{"compound": "aqueous C4H5O5⁻", "system": "singlet, protonated at alcohol O and carboxyl O; ligand, in any protonation state: L-malate", "method": "ωB97M-V/SMD//B3LYP-D4 with no outer waters", "charge of the most negative donor atom in the intrinsic atomic orbital basis [e]": -0.76, "q_IAO(most positive H) [e]": 0.428}